DFT results

Compound; Case; Theory; Remark; Result
gas-phase TS connecting the reactants TiCl₄ and C₆H₅OH with the products Ti(OC₆H₅)Cl₃ and HCl; "singlet path; second reactant: a molecular model of a phenolic hydroxyl; surface modeled: an oxidised carbon mask, or a resist"; ωB97X-D3(BJ); -; "bond-breaking Ti···Cl distance 2.63 angstrom; Ti-Cl Mayer bond order (breaking bond) 0.52; bond-breaking H···O distance 1.27 angstrom; H-O Mayer bond order (breaking bond) 0.32; forming Ti–O bond length 1.91 angstrom; BO_Mayer(Ti–O) of the forming bond 0.69"
bimolecular gas-phase insertion step SiCl₂ + TiCl₄ → Ti(SiCl₃)Cl₃; -; ωB97X-D3(BJ); -; "Ti–Cl interatomic distance for the bond that reacts in the first reactant 2.16 angstrom; Mayer bond order in reactant 1 of the Ti–Cl bond involved in the reaction 1.20; Ti Hirshfeld charge (first reactant) 0.42 e"
the gas-phase ligand exchange TiCl4 + BH3 → TiHCl3 + BH2Cl; -; ωB97X-D3(BJ); -; "Ti–Cl interatomic distance for the bond that reacts in the first reactant 2.16 angstrom; Mayer bond order in reactant 1 of the Ti–Cl bond involved in the reaction 1.20; Ti Hirshfeld charge (first reactant) 0.42 e; length of the boron–hydrogen bond that reacts in the second reactant 1.20 angstrom; MBO(B–H) for the reacting bond in the second reactant 0.98; net atomic charge of B in the second reactant from Hirshfeld analysis 0.18 e"
saddle point for the gas-phase Ti(CH₃)Cl₃ + Si₂H₆ → Ti(SiH₃)(CH₃)Cl₂ + SiH₃Cl silylation reaction; singlet path; ωB97X-D3(BJ); -; "bond-breaking Ti···Cl distance 2.43 angstrom; Ti-Cl Mayer bond order (breaking bond) 0.60; breaking-bond distance r(Si–Si) 2.65 angstrom; Mayer BO (Si-Si, breaking) 0.42; forming Ti–Si bond length 2.53 angstrom; BO_Mayer(Ti–Si) of the forming bond 0.71"
the transition state of the gas-phase protolysis TiCl4 + CH3CH(CH3)OH → Ti(CH3CH(CH3)O)Cl3 + HCl; singlet path; ωB97X-D3(BJ); -; "bond-breaking Ti···Cl distance 2.69 angstrom; Ti-Cl Mayer bond order (breaking bond) 0.48; bond-breaking H···O distance 1.28 angstrom; H-O Mayer bond order (breaking bond) 0.31; forming Ti–O bond length 1.87 angstrom; BO_Mayer(Ti–O) of the forming bond 0.77"
gaseous TiCl2(OtBu)⁻; triplet, anion of: (tert-butoxo)dichlorotitanium; ωB97X-D3(BJ); -; "distance from the titanium centre to a ligand chlorine atom 2.374 angstrom; d(Ti–O) 1.854 angstrom; θ_Cl-Ti-Cl 113 degrees; Cl–Ti–O valence angle 123 degrees"
gaseous TiClI⁻; quartet, anion of: chloroiodotitanium; ωB97X-D3(BJ); a ground state's spin is unsure; "d(Ti–Cl) 2.372 angstrom; d(Ti–I) 2.729 angstrom; Cl–Ti–I valence angle 179 degrees"
gaseous TiCl3(NHtBu)⁻; doublet, anion of: (tert-butylamido)trichlorotitanium; ωB97X-D3(BJ); -; "distance from the titanium centre to a ligand chlorine atom 2.324 angstrom; d(Ti–N) 1.906 angstrom; smallest Cl–Ti–Cl bond angle 109 degrees; largest angle subtended at Ti by two Cl atoms 115 degrees; θ_min(Cl–Ti–N) 104 degrees; maximum bond angle θ(Cl-Ti-N) 111 degrees"
precursor complex in the gas-phase ligand metathesis of TiCl₄ with SiH₃N(CH₃)₂ yielding Ti(N(CH₃)₂)Cl₃ and SiH₃Cl; singlet; ωB97X-D3(BJ); -; "Ti–Cl separation for the bond that undergoes scission in the reaction 2.22 angstrom; Ti-Cl Mayer bond order (bond broken by the reaction) 1.05; Si–N separation for the bond that undergoes scission in the reaction 1.80 angstrom; Si-N Mayer bond order (bond broken by the reaction) 0.83; r(Ti–N) for the bond made in the reaction 2.33 angstrom; Ti-N Mayer bond order (bond formed by the reaction) 0.37"
vapor-phase conversion of TiI₄ and BCl₃ into TiClI₃ and BCl₂I by exchange of ligands; -; ωB97X-D3(BJ); -; "newly formed Ti–Cl bond distance in product 1 2.15 angstrom; Mayer's bond order for the new titanium-chlorine bond in the first-listed product 1.23; Ti Hirshfeld charge (first product) 0.23 e; newly formed B–I bond distance in product 2 2.11 angstrom; Mayer's bond order for the new boron-iodine bond in the second-listed product 1.32; Hirshfeld (stockholder) charge on the second product's B atom 0.11 e"
gaseous TiCl2(NH2)2⁺; doublet, cation of: diamidodichlorotitanium; ωB97X-D3(BJ); -; "distance from the titanium centre to a ligand chlorine atom 2.136 angstrom; shortest Ti–N bond length (central atom to ligand) 1.849 angstrom; maximum Ti–N distance (central atom to ligand) 2.022 angstrom; θ_Cl-Ti-Cl 122 degrees; θ_min(Cl–Ti–N) 107 degrees; maximum bond angle θ(Cl-Ti-N) 112 degrees"
saddle point for the gas-phase TiCl₄ + SiH₂Cl₂ → Ti(SiHCl₂)Cl₃ + HCl silylation reaction; singlet path; ωB97X-D3(BJ); -; "bond-breaking Ti···Cl distance 2.48 angstrom; Ti-Cl Mayer bond order (breaking bond) 0.61; bond-breaking H···Si distance 1.98 angstrom; H-Si Mayer bond order (breaking bond) 0.14; forming Ti–Si bond length 2.67 angstrom; BO_Mayer(Ti–Si) of the forming bond 0.72"
vapor-phase conversion of TiCl₄ and AlH(CH₃)₂ into TiHCl₃ and Al(CH₃)₂Cl by exchange of ligands; -; ωB97X-D3(BJ); -; "Ti–Cl interatomic distance for the bond that reacts in the first reactant 2.16 angstrom; Mayer bond order in reactant 1 of the Ti–Cl bond involved in the reaction 1.20; Ti Hirshfeld charge (first reactant) 0.42 e; length of the aluminum–hydrogen bond that reacts in the second reactant 1.59 angstrom; MBO(Al–H) for the reacting bond in the second reactant 0.94; net atomic charge of Al in the second reactant from Hirshfeld analysis 0.55 e"
the transition state of the gas-phase ligand exchange TiCl4 + SiH3N(CH3)2 → Ti(N(CH3)2)Cl3 + SiH3Cl; singlet path; ωB97X-D3(BJ); -; "bond-breaking Ti···Cl distance 2.48 angstrom; Ti-Cl Mayer bond order (breaking bond) 0.56; bond-breaking Si···N distance 2.03 angstrom; Si-N Mayer bond order (breaking bond) 0.57; forming Ti–N bond length 2.02 angstrom; BO_Mayer(Ti–N) of the forming bond 0.72"
gaseous TiCl(NMe2)2⁻; triplet, anion of: chlorobis(dimethylamido)titanium; ωB97X-D3(BJ); a ground state's spin is unsure; "d(Ti–Cl) 2.388 angstrom; distance from the titanium centre to a ligand nitrogen atom 2.000 angstrom; θ_min(Cl–Ti–N) 119 degrees; maximum bond angle θ(Cl-Ti-N) 128 degrees; θ_N-Ti-N 111 degrees"
vapor-phase conversion of Ti(CH₃)Cl₃ and BH₃ into TiH(CH₃)Cl₂ and BH₂Cl by exchange of ligands; -; ωB97X-D3(BJ); -; "Ti–Cl interatomic distance for the bond that reacts in the first reactant 2.17 angstrom; Mayer bond order in reactant 1 of the Ti–Cl bond involved in the reaction 1.15; Ti Hirshfeld charge (first reactant) 0.45 e; length of the boron–hydrogen bond that reacts in the second reactant 1.20 angstrom; MBO(B–H) for the reacting bond in the second reactant 0.98; net atomic charge of B in the second reactant from Hirshfeld analysis 0.18 e"
the gas-phase ligand exchange TiI4 + TiCl4 → TiClI3 + TiCl3I; -; ωB97X-D3(BJ); -; "newly formed Ti–Cl bond distance in product 1 2.15 angstrom; Mayer's bond order for the new titanium-chlorine bond in the first-listed product 1.23; Ti Hirshfeld charge (first product) 0.23 e; newly formed Ti–I bond distance in product 2 2.50 angstrom; Mayer's bond order for the new titanium-iodine bond in the second-listed product 1.30; Hirshfeld (stockholder) charge on the second product's Ti atom 0.36 e"
reactant complex of the gas-phase insertion TiCpCl3 + SiCl2 → Ti(SiCl3)CpCl2; singlet; ωB97X-D3(BJ); -; "Ti–Cl separation for the bond that undergoes scission in the reaction 2.27 angstrom; Ti-Cl Mayer bond order (bond broken by the reaction) 0.90; r(Ti–Si) for the bond made in the reaction 4.31 angstrom; Ti-Si Mayer bond order (bond formed by the reaction) 0.00; r(Si–Cl) for the bond made in the reaction 2.70 angstrom; Si-Cl Mayer bond order (bond formed by the reaction) 0.29"
gaseous TiCl2Br; name: bromodichlorotitanium; ωB97X-D3(BJ); -; "distance from the titanium centre to a ligand chlorine atom 2.188 angstrom; d(Ti–Br) 2.337 angstrom; Br–Ti–Cl valence angle 120 degrees; θ_Cl-Ti-Cl 120 degrees"
gaseous TiCl4(py); py: pyridine; PBE0-D3(BJ); -; "central-atom-to-ligand Ti-Cl distance 2.201 angstrom; central-atom-to-ligand Ti-N distance 2.341 angstrom; IAO atomic charge at the Ti center 1.21 e; q(Ti) of the central atom from Bader analysis 2.11 e"
gaseous TiCl3(NCO); name: trichloro(isocyanato)titanium; ωB97X-D3(BJ); -; "distance from the titanium centre to a ligand chlorine atom 2.163 angstrom; d(Ti–N) 1.847 angstrom; θ_Cl-Ti-Cl 110 degrees; Cl–Ti–N valence angle 109 degrees"
gaseous TiCl2(OMe)2⁻; doublet, anion of: dichlorodimethoxotitanium; ωB97X-D3(BJ); -; "distance from the titanium centre to a ligand chlorine atom 2.354 angstrom; distance from the titanium centre to a ligand oxygen atom 1.855 angstrom; θ_Cl-Ti-Cl 107 degrees; Cl–Ti–O valence angle 108 degrees; θ_O-Ti-O 119 degrees"
gaseous TiCl4(NMe3); -; PBE0-D3(BJ); -; "central-atom-to-ligand Ti-Cl distance 2.207 angstrom; central-atom-to-ligand Ti-N distance 2.405 angstrom; IAO atomic charge at the Ti center 1.21 e; q(Ti) of the central atom from Bader analysis 2.10 e"
activated complex in the gas-phase reaction between TiCl₄ and cyclic CH₂SiH₂CH₂SiH₂ yielding Ti(CH₂SiH₂CH₂SiH₂Cl)Cl₃; "singlet path; second reactant: a molecular model of a carbosilane ring of two Si; surface modeled: a low-k organosilicate"; ωB97X-D3(BJ); another of the model's groups binds in the highest saddle, which may lie too low; "bond-breaking Ti···Cl distance 2.44 angstrom; Ti-Cl Mayer bond order (breaking bond) 0.66; bond-breaking Si···C distance 2.24 angstrom; Si-C Mayer bond order (breaking bond) 0.49; forming Ti–C bond length 2.17 angstrom; BO_Mayer(Ti–C) of the forming bond 0.76"